Simulation summary

amorphous InGaZnO4 (cooled at 3 K/ps), O atom (bonded to 3 Ga; to 2 Ga and 1 Zn without the defect; 1.46 Å from the defect) at an O vacancy (charge +2; the missing O was bonded to 3 Ga; nearest metals Ga at 1.7 Å, Ga at 2.1 Å, Ga at 2.7 Å, Ga at 2.7 Å and In at 3.3 Å); HSE06 on r2SCAN geometries (remark: such values missed their lab check; a learned potential made the glass; includes a lasting rearrangement of the glass); quadrupole coupling C_Q of ¹⁷O 5.51 MHz